{"formula": "amorphous HfO2 film surface with an areal OH density of 6.7/nm²", "case": "reaction O-H* + TiCl4 → O-TiCl3* + HCl, at a gas pressure of 10 Pa, in a 1.19 nm² simulation cell", "xc": "transition-state theory on rev-vdW-DF2//r²SCAN+rVV10", "remark": "this method missed its lab check on sticking probabilities; one patch of a glass that a learned potential made", "log10 of the reverse rate constant in s⁻¹ (250 °C)": 8.1, "log10 of the reaction probability per collision (250 °C)": 0.0}
{"formula": "bare Mo(110)", "case": "reaction ZnEt2 → C4H9Zn* + H* (by C-H scission; ZnEt2 = diethylzinc), 1.12 nm² cell, gas at 10 Pa", "xc": "transition-state theory on optB88-vdW//r²SCAN+rVV10", "remark": "r2SCAN+rVV10 missed its lab check on sticking probabilities; other bonds change too; with estimated vibrations", "log10 of the reverse rate constant in s⁻¹ (250 °C)": 1.0}
{"formula": "W (110), bare", "case": "reaction SiH2(NEt2)2 → SiH(NEt2)2* + H* (SiH2(NEt2)2 = bis(diethylamino)silane) at a full inhibitor layer of aniline (bound by aniline → C6H6N* + ½ H2; 2.0 per nm²), at a gas pressure of 10 Pa, in a 1.48 nm² simulation cell", "xc": "transition-state theory on r²SCAN+rVV10", "remark": "not checked against measurements; from a constrained structure, not a true saddle; with estimated vibrations", "log10 of the reverse rate constant in s⁻¹ (250 °C)": 10.4, "log10 of the reaction probability per collision (250 °C)": 0.0}
{"formula": "TiN(100) (clean surface)", "case": "reaction MoCl5 → MoCl4* + Cl* at a full inhibitor layer of pivalic acid (bound by tBuCOOH → C5H9O2* + ½ H2; 3.9 per nm²), less one molecule per cell,, at a gas pressure of 10 Pa, in a 1.78 nm² simulation cell", "xc": "transition-state theory on optB88-vdW//r²SCAN+rVV10", "remark": "not checked against measurements; a product has no bond to the surface, and might desorb; each molecule is taken to wait as the bound ion; with estimated vibrations", "log10 of the reverse rate constant in s⁻¹ (400 °C)": 5.2}
{"formula": "Cu (111), bare", "case": "reaction [C4H6O2]H* + RuO4 → [C4H6O2]ORuO2(OH)* at a full inhibitor layer of butanoic acid (bound by nPrCOOH → C4H7O2* + ½ H2; 6.1 per nm²), at a gas pressure of 10 Pa, in a 1.48 nm² simulation cell", "xc": "transition-state theory on optB88-vdW//r²SCAN+rVV10", "remark": "not checked against measurements; an unconfirmed saddle; with estimated vibrations", "log10 of the reverse rate constant in s⁻¹ (250 °C)": -5.2, "log10 of the reaction probability per collision (250 °C)": -9.6}
{"formula": "Co (0001), bare", "case": "reaction C6H6N* + H2 → aniline + H* at a full inhibitor layer of aniline (bound by aniline → C6H6N* + ½ H2; 2.0 per nm²), at a gas pressure of 10 Pa, in a 1.47 nm² simulation cell", "xc": "transition-state theory on rev-vdW-DF2//r²SCAN+rVV10", "remark": "r2SCAN+rVV10 missed its lab check on layers' densities and losses", "log10 of the reverse rate constant in s⁻¹ (250 °C)": 3.7, "Arrhenius activation energy of desorption of the gaseous product (250 °C) [eV]": 1.30, "log10 of the rate constant of desorption of the gaseous product in s⁻¹ (250 °C)": 6.0, "log10 of the reaction probability per collision (250 °C)": -6.2}
{"formula": "bare Ru(0001)", "case": "reaction Hf(NMe2)4 → C8H23HfN4* + H* (by C-H scission; Hf(NMe2)4 = tetrakis(dimethylamido)hafnium) at a full inhibitor layer of ethanethiol (bound by EtSH → C2H5S* + ½ H2; 6.3 per nm²), less one molecule per cell,, 1.57 nm² cell, gas at 10 Pa", "xc": "transition-state theory on r²SCAN+rVV10", "remark": "not checked against measurements; a product has no bond to the surface, and might desorb; with estimated vibrations", "log10 of the reverse rate constant in s⁻¹ (250 °C)": 7.2}
{"formula": "bare noncrystalline Al2O3", "case": "reaction Hf(NEtMe)4 → Hf(NEtMe)3* + NEtMe* (Hf(NEtMe)4 = tetrakis(ethylmethylamido)hafnium), at a gas pressure of 10 Pa, in a 1.11 nm² simulation cell", "xc": "transition-state theory on rev-vdW-DF2//r²SCAN+rVV10", "remark": "this method missed its lab check on sticking probabilities; an unconfirmed saddle; crowded by its periodic images; one patch of a glass that a learned potential made; with estimated vibrations", "log10 of the reverse rate constant in s⁻¹ (250 °C)": 12.3}
{"formula": "amorphous SiO2 film surface with an areal OH density of 4.1/nm²", "case": "reaction O-H* + InCp → O-In* + CpH (InCp = (cyclopentadienyl)indium), at a gas pressure of 10 Pa, in a 1.45 nm² simulation cell", "xc": "transition-state theory on optB88-vdW//r²SCAN+rVV10", "remark": "r2SCAN+rVV10 missed its lab check on sticking probabilities; one patch of a glass that a learned potential made; the slab has a lower form", "log10 of the reverse rate constant in s⁻¹ (250 °C)": 7.2, "log10 of the reaction probability per collision (250 °C)": -1.0}
{"formula": "m-ZrO2(-111) hydroxylated with 4.5 bridging OH nm⁻²", "case": "reaction MoCl5 → MoCl4* + Cl* at a full inhibitor layer of acetylacetone (enol) (bound by Hacac + OH* → C5H7O2* + H2O; 3.0 per nm²), less one molecule per cell,, at a gas pressure of 10 Pa, in a 1.33 nm² simulation cell", "xc": "transition-state theory on HSE06-D3(BJ)//r²SCAN+rVV10", "remark": "not checked against measurements; an unconfirmed saddle; the reference layer relaxed to a lower form; with estimated vibrations", "log10 of the reverse rate constant in s⁻¹ (400 °C)": 9.9, "log10 of the forward rate per site in s⁻¹, ignoring the reverse reaction (400 °C)": 4.1}
{"formula": "amorphous TiO2 film surface with an areal OH density of 4.1/nm²", "case": "reaction C6H11O* + H2 → C6H12O + H* at a full inhibitor layer of 3-hexyne (bound by hexyne + H* → C6H11*; 2.7 per nm²), at a gas pressure of 10 Pa, in a 1.46 nm² simulation cell", "xc": "transition-state theory on ωB97M-V//r²SCAN+rVV10", "remark": "r2SCAN+rVV10 missed its lab check on layers' densities and losses; one patch of a glass that a learned potential made", "log10 of the reverse rate constant in s⁻¹ (250 °C)": 9.2, "Arrhenius activation energy of desorption of the gaseous product (250 °C) [eV]": 0.87, "log10 of the rate constant of desorption of the gaseous product in s⁻¹ (250 °C)": 9.8}
{"formula": "amorphous WO3 slab with a surface OH density of 4.1 per nm², modeling the native oxide on tungsten", "case": "reaction RuO4 → RuO4 (which only trades O with the surface, and is left with no bond to it), at a gas pressure of 10 Pa, in a 1.46 nm² simulation cell", "xc": "transition-state theory on ωB97M-V//r²SCAN+rVV10", "remark": "r2SCAN+rVV10 missed its lab check on sticking probabilities; a product has no bond to the surface, and might desorb; its electronic state is in doubt; one patch of a glass that a learned potential made; the saddle covers only part of the step; the saddle may be that of another motion", "log10 of the reverse rate constant in s⁻¹ (250 °C)": -1.6}
{"formula": "a-Si3N4 with 4.3 NH2/nm² and 4.3 NH/nm²", "case": "reaction N-H* + Hf(OiPr)4 → N-Hf(OiPr)3* + iPrOH (Hf(OiPr)4 = tetraisopropoxohafnium) at a full inhibitor layer of acetic acid (bound by AcOH + NH2* → C2H3O2* + NH3; 4.3 per nm²), at a gas pressure of 10 Pa, in a 1.16 nm² simulation cell", "xc": "transition-state theory on rev-vdW-DF2//r²SCAN+rVV10", "remark": "not checked against measurements; its edge-sharing tetrahedra may be unusually reactive; one patch of a glass that a learned potential made; the slab has a lower form; with estimated vibrations", "log10 of the reverse rate constant in s⁻¹ (250 °C)": 9.3, "log10 of the reaction probability per collision (250 °C)": -19.3}
{"formula": "Cu2O(100) with 5.6 bridging OH per nm² (a model of copper's native oxide)", "case": "reaction [C2H5O]* + MoCl5 → Cl* + [C2H5O]MoCl4 at a full inhibitor layer of ethanol (bound by EtOH + OH* → C2H5O* + H2O; 5.6 per nm²), 1.43 nm² cell, gas at 10 Pa", "xc": "transition-state theory on HSE06-D3(BJ)//r²SCAN+rVV10", "remark": "not checked against measurements; from a constrained structure, not a true saddle; its electronic state is in doubt; other bonds change too; with estimated vibrations", "log10 of the reverse rate constant in s⁻¹ (400 °C)": 4.5}
{"formula": "bare TiSi2(001) in the C54 phase", "case": "reaction C5H13O2Si* → C3H7* + C2H6O2Si* at a full inhibitor layer of trimethoxy(propyl)silane (bound by Si(nPr)(OMe)3 → SiC5H13O2* + CH3O*; 1.3 per nm²), slab cell with a surface area of 1.57 nm²", "xc": "transition-state theory on rev-vdW-DF2//r²SCAN+rVV10", "remark": "r2SCAN+rVV10 missed its lab check on layers' densities and losses; other bonds change too; the products may lie far above their lowest places; the slab has a lower form", "log10 of the reverse rate constant in s⁻¹ (250 °C)": 5.8}
{"formula": "Pt (111), bare", "case": "reaction Hf(NMe2)4 → C8H23HfN4* + H* (by C-H scission; Hf(NMe2)4 = tetrakis(dimethylamido)hafnium) at a full inhibitor layer of butanethiol (bound by BuSH → C4H9S* + ½ H2; 5.4 per nm²), at a gas pressure of 10 Pa, in a 1.67 nm² simulation cell", "xc": "transition-state theory on optB88-vdW//r²SCAN+rVV10", "remark": "not checked against measurements; a higher saddle may lie on the way; a product has no bond to the surface, and might desorb; a surface atom is drawn up, over an unknown barrier; an unconfirmed saddle; with estimated vibrations", "log10 of the reverse rate constant in s⁻¹ (250 °C)": 7.6}
{"formula": "4H-SiC(0001), with one H on each top Si atom", "case": "reaction Si-H* + Ru(EtCp)2 → Si-Ru(EtCp)* + EtCpH (Ru(EtCp)2 = bis(ethylcyclopentadienyl)ruthenium), 0.98 nm² cell, gas at 10 Pa", "xc": "transition-state theory on optB88-vdW//r²SCAN+rVV10", "remark": "r2SCAN+rVV10 missed its lab check on sticking probabilities; a lower path may exist; on the hexagonally stacked one of this polytype's two terraces; the saddle covers only part of the step; the saddle may be that of another motion", "log10 of the reverse rate constant in s⁻¹ (250 °C)": 12.4, "log10 of the reaction probability per collision (250 °C)": -27.9}
{"formula": "wurtzite-structure (B4) CoO(0001) with 5.7 bridging OH per nm², standing in for the native oxide of cobalt", "case": "reaction [C4H9S]* + MoCl5 → Cl* + [C4H9S]MoCl4 at a full inhibitor layer of butanethiol (bound by BuSH + OH* → C4H9S* + H2O; 5.7 per nm²), less one molecule per cell,, at a gas pressure of 10 Pa, in a 1.40 nm² simulation cell", "xc": "transition-state theory on r²SCAN+rVV10", "remark": "not checked against measurements; from a constrained structure, not a true saddle; in the adsorbed product the ligand only bridges to the surface; its electronic state is in doubt; other bonds change too; the top may be a constrained point on the way into the layer; with estimated vibrations", "log10 of the reverse rate constant in s⁻¹ (400 °C)": 2.8}